Calculated properties

| Formula | Space group | System | Method | Remark | γ_surf [J/m2] |
|---|---|---|---|---|---|
| NiCu3 (001) surface | Cmmm, orthorhombic | NSP calculation | RPBE | - | 1.14 |
| Sm4Re3Al5 (110) surface | C222_1, orthorhombic | - | DFT (PBEsol) | - | 1.52 |
| BaCuGa (010) surface | C2/m, monoclinic | - | DFT (r2SCAN) | - | 0.61 |
| TaNi2Be (10-10) surface | P6_3/mmc, hexagonal | NSP calculation | DFT (PBEsol) | - | 2.78 |
| Ir4SnSb3 (001) surface | Pmmn, orthorhombic | - | DFT (r2SCAN) | - | 0.97 |
| BaCa2H5F (10-13) surface | P-62m, hexagonal | - | DFT (r2SCAN) | - | 0.50 |
| CsSrRu4As4 (001) surface | P4/nmm, tetragonal | alternative slab cut | DFT (r2SCAN) | - | 0.53 |
| La2O2Te (lanthanum oxytelluride) | I4/mmm, tetragonal | (105)-oriented surface | DFT (r2SCAN) | - | 0.76 |
| Be4ON2 (10-14) surface | R3m, rhombohedral | - | r2SCAN+rVV10 | may be polar | 2.35 |
| trirutile copper(II) tantalate (100) surface | - | - | r2SCAN+U+rVV10 | - | 1.31 |
| ZnBeTe2 (100) surface | Pna2_1, orthorhombic | - | DFT (r2SCAN) | - | 0.33 |
| ScMo3B8 | Fmmm | (101) surface | DFT (r2SCAN) | - | 1.87 |
| HfTiMo (0001) surface | P3m1, trigonal | - | DFT (r2SCAN) | - | 2.07 |
| Ca5Mg4N6 (401) surface | C2/m, monoclinic | - | DFT (r2SCAN) | - | 0.82 |
| Ba2ThTaO6 (110) surface | I4/m, tetragonal | - | DFT (r2SCAN) | - | 0.66 |
| Zr2VAl3 | R-3m | (02-21) surface | DFT (PBEsol) | - | 1.97 |